First-principles data

formula	case	functional	remark	result
a bilayer of α-In2Se3-type Al2Se3 (fourfold side up) on α-In2Se3-type Al2Se3 (fourfold side down) in AbBcA AbCcA stacking	sites lettered from the bottom, anions in capitals	rev-vdW-DF2	not checked against measurements; sensitive to the choice of valence shells	E − E(AbBcA BcAaB) 79.02 meV per unit cell; d_int (distance between the layers' facing atomic planes) 3.859 Å
bilayer of α-In2Se3-type Ga2Te3 (fourfold side up) on α-In2Se3-type Ga2Te3 (fourfold side down) midway between AbBcA BcAaB and AbBcA CaBbC stacking	atomic planes listed from the bottom, A/B/C for anions and a/b/c for cations	optB86b-vdW	not checked against measurements; rough, as the gap is nearly or fully closed; a layer's own planes slip at some shifts, so it may keep its form only by symmetry; a layer's own planes begin to slip between the stable stackings; sensitive to the choice of valence shells	E − E(AbBcA BcAaB) 17.59 meV per unit cell